We ran DFT-LDA on monoclinic (P21/c) HfO2 with Zr on 75% of the cation sites, with the dopants filling adjacent cation planes in turn, normal to the polar phase's c axis (stress-free, Zr24Hf8O64 cell) (remark: not checked against measurements) and found that its mean optical dielectric constant is 5.22.
We ran r2SCAN-D4//ωB97X-D3(BJ) on the gas-phase dissociative ionization e⁻ + AlH3(NEtMe2) → AlH2(NEtMe2)⁺ + H + 2 e⁻ (remark: not checked against measurements) and found that its reaction threshold energy from thermochemistry at 0 K is 8.76 eV.